| formula | system | functional | remark | result |
|---|---|---|---|---|
| dissociation of SiH₂N(C(CH₃)(NCH₃))(CH₃)* into Me-amd* and SiH₂* on Ir(111) | Me-amd: N,N'-dimethylacetamidinate | rev-vdW-DF2 | - | d_TS(N-Si), breaking bond 2.66 angstrom; modulus of the imaginary harmonic frequency of the transition structure on a rigid slab 81 cm-1; net charge on the adsorbate at the saddle point (Bader partitioning) 0.38 e; zero-point vibrational energy correction to the forward reaction barrier -0.06 eV |
| surface reaction SiH₂N(C(CH₃)(NCH₃))(CH₃)(ads) → Me-amd(ads) + SiH₂(ads) on NiSi(111) (Ni/Si termination) | Me-amd: N,N'-dimethylacetamidinate | rev-vdW-DF2 | - | d_TS(N-Si), breaking bond 2.21 angstrom; modulus of the imaginary harmonic frequency of the transition structure on a rigid slab 94 cm-1; net charge on the adsorbate at the saddle point (Bader partitioning) -0.53 e; zero-point vibrational energy correction to the forward reaction barrier -0.03 eV |
| the reaction SiF3N(CH3)2* → N(CH3)2* + SiF3* on Si-terminated TaSi2(10-12) | - | rev-vdW-DF2 | - | d_TS(N-Si), breaking bond 1.90 angstrom; modulus of the imaginary harmonic frequency of the transition structure on a rigid slab 63 cm-1; net charge on the adsorbate at the saddle point (Bader partitioning) -0.50 e; zero-point vibrational energy correction to the forward reaction barrier -0.02 eV |
| the reaction SiHN(C(CH3)(NCH3))(CH3)* → Me-amd* + SiH* on Ru/Si-terminated CsCl-type RuSi(110) | Me-amd: N,N'-dimethylacetamidinate | rev-vdW-DF2 | - | d_TS(N-Si), breaking bond 2.71 angstrom; modulus of the imaginary harmonic frequency of the transition structure on a rigid slab 47 cm-1; net charge on the adsorbate at the saddle point (Bader partitioning) -0.20 e; zero-point vibrational energy correction to the forward reaction barrier -0.03 eV |
| scission of surface-bound SiH₂N(CH₃)₂ into surface-bound N(CH₃)₂ and SiH₂ on W(110) | - | rev-vdW-DF2 | - | d_TS(N-Si), breaking bond 2.64 angstrom; modulus of the imaginary harmonic frequency of the transition structure on a rigid slab 82 cm-1; net charge on the adsorbate at the saddle point (Bader partitioning) -0.69 e; zero-point vibrational energy correction to the forward reaction barrier -0.07 eV |
| the reaction SiHN(CH3)2* → N(CH3)2* + SiH* on Si-terminated CoSi2(111) | - | rev-vdW-DF2 | - | d_TS(N-Si), breaking bond 2.40 angstrom; modulus of the imaginary harmonic frequency of the transition structure on a rigid slab 78 cm-1; net charge on the adsorbate at the saddle point (Bader partitioning) -0.32 e; zero-point vibrational energy correction to the forward reaction barrier -0.04 eV |
| SiHN(CH₃)₂* → N(CH₃)₂* + SiH* on Co/Si-terminated CoSi(100) | - | rev-vdW-DF2 | - | d_TS(N-Si), breaking bond 3.19 angstrom; modulus of the imaginary harmonic frequency of the transition structure on a rigid slab 96 cm-1; net charge on the adsorbate at the saddle point (Bader partitioning) -0.40 e; zero-point vibrational energy correction to the forward reaction barrier -0.05 eV |
| SiN(CH₃)₂(ads) → N(CH₃)₂(ads) + Si(ads) on the Mo(321) surface | - | rev-vdW-DF2 | - | d_TS(N-Si), breaking bond 2.37 angstrom; modulus of the imaginary harmonic frequency of the transition structure on a rigid slab 227 cm-1; net charge on the adsorbate at the saddle point (Bader partitioning) -0.61 e; zero-point vibrational energy correction to the forward reaction barrier -0.05 eV |
| SiH₂N(C(CH₃)(NCH(CH₃)₂))(CH(CH₃)₂)* → iPr-amd* + SiH₂* on the Ni-terminated δ-Ni₂Si(100) surface (axes b < a < c) | iPr-amd: N,N'-diisopropylacetamidinate | rev-vdW-DF2 | - | d_TS(N-Si), breaking bond 2.57 angstrom; modulus of the imaginary harmonic frequency of the transition structure on a rigid slab 30 cm-1; net charge on the adsorbate at the saddle point (Bader partitioning) 0.02 e; zero-point vibrational energy correction to the forward reaction barrier -0.04 eV |
| the reaction SiF3N(CH3)2* → N(CH3)2* + SiF3* on Si-terminated C49-TiSi2(021) (axes a < c < b) | - | rev-vdW-DF2 | DFT didn't follow the whole path | d_TS(N-Si), breaking bond 2.24 angstrom; modulus of the imaginary harmonic frequency of the transition structure on a rigid slab 124 cm-1; net charge on the adsorbate at the saddle point (Bader partitioning) -0.81 e; zero-point vibrational energy correction to the forward reaction barrier -0.02 eV |
| the reaction SiBr2N(CH3)2* → N(CH3)2* + SiBr2* on Si-terminated hexagonal MoSi2(10-11) | - | rev-vdW-DF2 | the saddle has no imaginary mode on a rigid slab; the barrier may be too low, as DFT didn't follow the whole path | d_TS(N-Si), breaking bond 2.95 angstrom; net charge on the adsorbate at the saddle point (Bader partitioning) -0.82 e; zero-point vibrational energy correction to the forward reaction barrier -0.05 eV |
| NiSi₂(111) surface reaction SiH₂N(C(CH₃)(NCH(CH₃)₂))(CH(CH₃)₂) → iPr-amd + SiH₂ (Si termination, all species adsorbed) | iPr-amd: N,N'-diisopropylacetamidinate | rev-vdW-DF2 | - | d_TS(N-Si), breaking bond 2.63 angstrom; modulus of the imaginary harmonic frequency of the transition structure on a rigid slab 120 cm-1; net charge on the adsorbate at the saddle point (Bader partitioning) -0.55 e; zero-point vibrational energy correction to the forward reaction barrier -0.09 eV |